{"compound": "film of monoclinic Cu2GeSe3(010) on orthorhombic MoO3(100)", "method": "r2SCAN+rVV10", "ideal work of separation (W_sep) [J/m^2]": 0.44, "closest atomic contact across the interface [angstrom]": 1.88, "interface dipole potential step ΔV [eV]": -1.62}
{"compound": "film of tetragonal ZrSiSe(001) on cubic CsBr(110)", "method": "r2SCAN+rVV10", "remark": "this method failed a lab check: work of separation", "ideal work of separation (W_sep) [J/m^2]": 0.28}
{"compound": "HfSiO4(101) with a Re(0001) overlayer", "method": "r2SCAN+rVV10", "remark": "this method failed a lab check: a work of adhesion's change between two substrates", "separation work [J/m^2]": 1.29, "adhesion work (no more than twice the surface energy of the metal) [J/m^2]": 1.29, "contact angle (CA) [°]": 127}
{"compound": "film of orthorhombic CuTe(001) on perovskite LaLuO3(111)", "method": "r2SCAN+rVV10", "remark": "this method failed a lab check: work of separation", "ideal work of separation (W_sep) [J/m^2]": 0.45}
{"compound": "Fm-3m Pt(110) on Fddd Sc2Te3(001)", "method": "r2SCAN+rVV10", "remark": "this method failed a lab check: work of separation", "ideal work of separation (W_sep) [J/m^2]": 2.12}
{"compound": "film of rhombohedral B(10-11) on chalcopyrite-type CuPN2(100)", "method": "r2SCAN+rVV10", "ideal work of separation (W_sep) [J/m^2]": 3.05, "closest atomic contact across the interface [angstrom]": 1.53, "interface dipole potential step ΔV [eV]": 0.39}
{"compound": "P6/mmm ScB2(0001) on 6H SiC(0001)B", "method": "r2SCAN+rVV10", "remark": "this method failed a lab check: work of separation", "ideal work of separation (W_sep) [J/m^2]": 5.82}
{"compound": "film of rhombohedral Bi(0001) on cubic LuMg(111)", "method": "r2SCAN+rVV10", "ideal work of separation (W_sep) [J/m^2]": 2.22, "closest atomic contact across the interface [angstrom]": 2.93, "contact potential across the interface [eV]": 1.18}
{"compound": "film of tetragonal TiAl3(112) on monoclinic TaON(100)", "method": "r2SCAN+rVV10", "remark": "this method failed a lab check: work of separation", "ideal work of separation (W_sep) [J/m^2]": 2.08}
{"compound": "LiNbO3(11−20) with a Ni(111) overlayer", "method": "r2SCAN+rVV10", "remark": "this method failed a lab check: a work of adhesion's change between two substrates", "separation work [J/m^2]": 1.34, "adhesion work (no more than twice the surface energy of the metal) [J/m^2]": 1.34, "contact angle (CA) [°]": 117}
{"compound": "film of cubic HfRu(100) on tetragonal Ir3Si(001)", "method": "r2SCAN+rVV10", "ideal work of separation (W_sep) [J/m^2]": 5.75, "closest atomic contact across the interface [angstrom]": 2.66, "contact potential across the interface [eV]": -1.14}
{"compound": "Pmn21 Cu3AsS4(110) on I41/amd ScVO4(110)", "method": "r2SCAN+rVV10", "ideal work of separation (W_sep) [J/m^2]": 0.34, "closest atomic contact across the interface [angstrom]": 2.07, "interface dipole potential step ΔV [eV]": -0.22}
{"compound": "Ti5Si3(10−10) with a Pd(111) overlayer", "method": "r2SCAN+rVV10", "remark": "this method failed its lab check", "separation work [J/m^2]": 4.83, "adhesion work (no more than twice the surface energy of the metal) [J/m^2]": 3.78, "contact angle (CA) [°]": 0}
{"compound": "Pmmn Cu3Sn(001) on P4/nmm PbBrF(001)", "method": "r2SCAN+rVV10", "remark": "this method failed a lab check: work of separation", "ideal work of separation (W_sep) [J/m^2]": 0.30}
{"compound": "film of B20 PdGa(110) on cubic YB6(110)", "method": "r2SCAN+rVV10", "ideal work of separation (W_sep) [J/m^2]": 2.59, "closest atomic contact across the interface [angstrom]": 2.25, "contact potential across the interface [eV]": 0.99}
{"compound": "Pnma CaSnO3(001) on P31c Si3N4(10-10)", "method": "r2SCAN+rVV10", "ideal work of separation (W_sep) [J/m^2]": 3.94, "closest atomic contact across the interface [angstrom]": 1.66, "interface dipole potential step ΔV [eV]": -3.29}
{"compound": "P63/mmc BN(0001) on Pbcm CaNb2O4(011)", "method": "r2SCAN+rVV10", "ideal work of separation (W_sep) [J/m^2]": 0.63, "closest atomic contact across the interface [angstrom]": 2.46, "interface dipole potential step ΔV [eV]": -0.19}
{"compound": "film of orthorhombic Cu3Sn(100) on foordite SnNb2O6(100)", "method": "r2SCAN+rVV10", "remark": "this method failed a lab check: work of separation", "ideal work of separation (W_sep) [J/m^2]": 0.76}
{"compound": "two-layer Hg3AsSe4I", "method": "r2SCAN+rVV10", "work of adhesion (Wad) [J/m^2]": 0.307, "in-plane interlayer spring constant per unit area (k∥) [GPa/nm]": 24.8, "interlayer gap d_gap (nucleus to nucleus) [angstrom]": 1.631}
{"compound": "film of cubic AlAs(110) on tetragonal PrOBr(001)", "method": "r2SCAN+rVV10", "ideal work of separation (W_sep) [J/m^2]": 0.17, "closest atomic contact across the interface [angstrom]": 3.56, "interface dipole potential step ΔV [eV]": 0.08}
{"compound": "film of cubic LaCd(110) on monoclinic Pt6Si5(001)", "method": "r2SCAN+rVV10", "ideal work of separation (W_sep) [J/m^2]": 2.92, "closest atomic contact across the interface [angstrom]": 2.79, "contact potential across the interface [eV]": -1.87}
{"compound": "film of cubic InAs(110) on tetragonal CuInSe2(110)", "method": "r2SCAN+rVV10", "ideal work of adhesion [J/m^2]": 1.21, "minimum atom–atom separation across the interface [angstrom]": 2.34, "interfacial dipole shift [eV]": -0.24}
{"compound": "CaF2(110) with a Pb(111) overlayer", "method": "r2SCAN+rVV10", "remark": "this method failed a lab check: a work of adhesion's change between two substrates", "separation work [J/m^2]": 0.34, "adhesion work (no more than twice the surface energy of the metal) [J/m^2]": 0.34, "contact angle (CA) [°]": 106}
{"compound": "KBr(001) with a NiAl(110) overlayer", "method": "r2SCAN+rVV10", "remark": "this method failed a lab check: a work of adhesion's change between two substrates", "separation work [J/m^2]": 0.28, "adhesion work (no more than twice the surface energy of the metal) [J/m^2]": 0.28, "contact angle (CA) [°]": 149}
{"compound": "film of pyrite-type PdAs2(100) on tetragonal Ga2Te5(121)", "method": "r2SCAN+rVV10", "remark": "this method failed a lab check: work of separation", "ideal work of separation (W_sep) [J/m^2]": 0.77}
{"compound": "Cr(110) on KCl(110) (rock salt structure)", "method": "r2SCAN+rVV10", "remark": "this method failed a lab check: a work of adhesion's change between two substrates", "separation work [J/m^2]": 0.60, "adhesion work (no more than twice the surface energy of the metal) [J/m^2]": 0.60, "contact angle (CA) [°]": 144}
{"compound": "film of cubic VN(100) on tetragonal Ti5Se4(110)", "method": "r2SCAN+rVV10", "ideal work of separation (W_sep) [J/m^2]": 1.09, "closest atomic contact across the interface [angstrom]": 2.06, "contact potential across the interface [eV]": 0.17}
{"compound": "film of SnSe(111) (Cmcm) on rhombohedral InBO3(10-14)", "method": "r2SCAN+rVV10", "ideal work of separation (W_sep) [J/m^2]": 0.93, "closest atomic contact across the interface [angstrom]": 2.20}
{"compound": "P212121 As2O5(101) on R-3c Al2O3(0001)", "method": "r2SCAN+rVV10", "ideal work of separation (W_sep) [J/m^2]": 1.62, "closest atomic contact across the interface [angstrom]": 1.75, "interface dipole potential step ΔV [eV]": 0.81}
{"compound": "film of orthorhombic SrCaGe(100) on monoclinic ZnWO4(010)", "method": "r2SCAN+rVV10", "ideal work of separation (W_sep) [J/m^2]": 1.12, "closest atomic contact across the interface [angstrom]": 2.32, "interface dipole potential step ΔV [eV]": -1.81}
{"compound": "film of C40 NbGe2(10-10) on cubic ScSb(100)", "method": "r2SCAN+rVV10", "ideal work of separation (W_sep) [J/m^2]": 1.55, "closest atomic contact across the interface [angstrom]": 2.88, "contact potential across the interface [eV]": -0.47}
{"compound": "film of orthorhombic RuSb2(110) on tetragonal CdZnTe2(100) [zincblende (110)]", "method": "r2SCAN+rVV10", "ideal work of separation (W_sep) [J/m^2]": 0.50, "closest atomic contact across the interface [angstrom]": 2.93, "interface dipole potential step ΔV [eV]": -0.40}